{"compound": "TiWHf2C4(010) surface", "space_group": "C2/m, No. 12", "system": "7.9 Å film", "method": "PBEsol", "density of states within about 0.2 eV of the Fermi level [states/eV per atom]": 0.299}
{"compound": "SnVO4", "space_group": "Cmmm, No. 65", "method": "vdW-DF-C09", "density of states within about 0.2 eV of the Fermi level [states/eV per atom]": 0.315, "spin polarisation near the Fermi level [%]": 99.97, "largest spin moment on one atom [μB]": 0.989}
{"compound": "Cr2Ti3N5(100) surface", "space_group": "C2/m, No. 12", "system": "8.5 Å film", "method": "PBEsol", "density of states within about 0.2 eV of the Fermi level [states/eV per atom]": 0.422, "spin polarisation near the Fermi level [%]": -8.38, "largest spin moment on one atom [μB]": 1.663}
{"compound": "B2 FeCo", "method": "PBEsol", "density of states within about 0.2 eV of the Fermi level [states/eV per atom]": 0.677, "mean Fermi velocity [10⁵ m/s]": 4.009, "spin polarisation near the Fermi level [%]": -55.24, "largest spin moment on one atom [μB]": 2.766, "lab value": "ordered moment 2.8 μB (for Fe, ordered alloy, approximate, neutron diffraction and magnetization)"}